TASK predicts that SrMg3Cu in P21/m has a density of states within about 0.2 eV of the Fermi level of 0.424 states/eV per atom.
DFT-r2SCAN gives the (10-10) surface of La3PdGa3Ge2 in P-62m (12.5 Å film) a density of states within about 0.2 eV of the Fermi level of 0.495 states/eV per atom.
DFT-PBEsol gives a (1 1 0)-oriented surface of ScHfZnIn in P4mm (4.5 Å thick film) a density of states within about 0.2 eV of the Fermi level of 1.581 states/eV per atom.
r2SCAN+rVV10 gives the (11-20) surface of AgMnSe2 in P-3m1 (5.6 Å film) a density of states within about 0.2 eV of the Fermi level of 0.411 states/eV per atom, a spin polarisation near the Fermi level of 99.93 % and a largest spin moment on one atom of 4.190 μB.
DFT-r2SCAN gives a (1 1 0)-oriented surface of BaSr2Zn in P4/mmm (8.4 Å thick film) (remark: doubtful) a density of states within about 0.2 eV of the Fermi level of 1.138 states/eV per atom.
DFT-HSE06 predicts that the (010) surface of Ba3Au4Cu2 in C2/m (4.6 Å film) has a density of states within about 0.2 eV of the Fermi level of 0.386 states/eV per atom.
vdW-DF-C09 gives a slab model of the (100) surface of NbW8 (roughly 10 Å in thickness, outermost W sites occupied by Ta) (remark: doubtful) a density of states within about 0.2 eV of the Fermi level of 0.756 states/eV per atom.
DFT-HSE06 gives a (0 0 1)-oriented surface of MgRh2Si in Cmcm (14.0 Å thick film) a density of states within about 0.2 eV of the Fermi level of 0.336 states/eV per atom.